DFT results

hexagonal Nb$_2$Fe$_3$Al [P6$_3$/mmc, #194], double counting: fixed, bands: pbesol, kelvin: 600
functional: PBEsol+DMFT at 600 K with a fixed double counting, paramagnetic
charge gap of the paramagnetic DMFT solution: 0.0 eV
DMFT mass enhancement 1/Z: 2.53
Sommerfeld coefficient γ per formula unit from DMFT: 91.7 mJ/(mol K²)
largest long-lived local moment along one axis in paramagnetic DMFT: 1.10 μB
max. local √⟨m_z²⟩ (DMFT): 2.05 μB

monoclinic KSrNi$_2$Ti$_8$N$_{12}$ [C2/m, #12], double counting: fixed, bands: pbesol, kelvin: 600
functional: PBEsol+DMFT at 600 K with a fixed double counting, paramagnetic
charge gap of the paramagnetic DMFT solution: 0.0 eV
DMFT mass enhancement 1/Z: 3.89
Sommerfeld coefficient γ per formula unit from DMFT: 132.4 mJ/(mol K²)
largest long-lived local moment along one axis in paramagnetic DMFT: 0.67 μB
max. local √⟨m_z²⟩ (DMFT): 1.36 μB

1T-VSe$_2$ [P$\bar{3}$m1, #164]
functional: PBEsol+DMFT at 600 K with a fixed double counting, paramagnetic
charge gap of the paramagnetic DMFT solution: 0.0 eV
DMFT mass enhancement 1/Z: 1.70
Sommerfeld coefficient γ per formula unit from DMFT: 12.5 mJ/(mol K²)
max. local √⟨m_z²⟩ (DMFT): 1.95 μB
largest long-lived local moment along one axis in paramagnetic DMFT: 0.70 μB

monoclinic Nb$_7$Fe$_4$Ge$_2$ [C2/m, #12], double counting: fixed, bands: r2scan, kelvin: 600
functional: r²SCAN+DMFT at 600 K with a fixed double counting, paramagnetic
charge gap of the paramagnetic DMFT solution: 0.0 eV

tetragonal Zr$_2$Co$_2$NiCuIn$_2$ [P$\bar{4}$m2, #115], double counting: fixed, bands: r2scan, kelvin: 600
functional: r²SCAN+DMFT at 600 K with a fixed double counting, paramagnetic
charge gap of the paramagnetic DMFT solution: 0.0 eV

hexagonal Ca$_5$Cr$_3$O$_{13}$ [P6$_3$/m, #176], j: 0.2, double counting: following, bands: pbesol, kelvin: 600
functional: PBEsol+DMFT at 600 K with J = 0.2 eV, paramagnetic
charge gap of the paramagnetic DMFT solution: 0.0 eV
largest long-lived local moment along one axis in paramagnetic DMFT: 0.56 μB
max. local √⟨m_z²⟩ (DMFT): 1.61 μB

tetragonal MnZn$_2$As$_2$ [P4$_2$/nmc, #137]
functional: r²SCAN+DMFT at 600 K with a fixed double counting, paramagnetic
charge gap of the paramagnetic DMFT solution: 0.0 eV
max. local √⟨m_z²⟩ (DMFT): 4.12 μB
largest long-lived local moment along one axis in paramagnetic DMFT: 4.03 μB

tetragonal Ni$_2$Pd$_3$Cu$_3$ [P4mm, #99], double counting: fixed, bands: r2scan, kelvin: 600
functional: r²SCAN+DMFT at 600 K with a fixed double counting, paramagnetic
charge gap of the paramagnetic DMFT solution: 0.0 eV
largest long-lived local moment along one axis in paramagnetic DMFT: 0.40 μB
max. local √⟨m_z²⟩ (DMFT): 1.03 μB

VNiP8 [P-31c], double counting: fixed, bands: r2scan, kelvin: 600
functional: r²SCAN+DMFT at 600 K with a fixed double counting, paramagnetic
charge gap of the paramagnetic DMFT solution: 0.0 eV
DMFT mass enhancement 1/Z: 1.50
Sommerfeld coefficient γ per formula unit from DMFT: 18.0 mJ/(mol K²)
largest long-lived local moment along one axis in paramagnetic DMFT: 0.61 μB
max. local √⟨m_z²⟩ (DMFT): 1.89 μB

orthorhombic LuSc$_2$V$_3$Ge$_3$ [Immm, #71], double counting: fixed, bands: pbesol, kelvin: 600
functional: PBEsol+DMFT at 600 K with a fixed double counting, paramagnetic
charge gap of the paramagnetic DMFT solution: 0.0 eV
DMFT mass enhancement 1/Z: 1.50
Sommerfeld coefficient γ per formula unit from DMFT: 45.7 mJ/(mol K²)
largest long-lived local moment along one axis in paramagnetic DMFT: 1.18 μB
max. local √⟨m_z²⟩ (DMFT): 2.21 μB

monoclinic Co$_3$Se$_4$, double counting: fixed, bands: r2scan, kelvin: 600
functional: r²SCAN+DMFT at 600 K with a fixed double counting, paramagnetic
charge gap of the paramagnetic DMFT solution: 0.0 eV
largest long-lived local moment along one axis in paramagnetic DMFT: 0.88 μB
max. local √⟨m_z²⟩ (DMFT): 1.54 μB

Mn2Al13 [P-1]
functional: r²SCAN+DMFT at 600 K with a fixed double counting, paramagnetic
charge gap of the paramagnetic DMFT solution: 0.0 eV
DMFT mass enhancement 1/Z: 1.22
Sommerfeld coefficient γ per formula unit from DMFT: 17.5 mJ/(mol K²)
max. local √⟨m_z²⟩ (DMFT): 1.93 μB
largest long-lived local moment along one axis in paramagnetic DMFT: 0.36 μB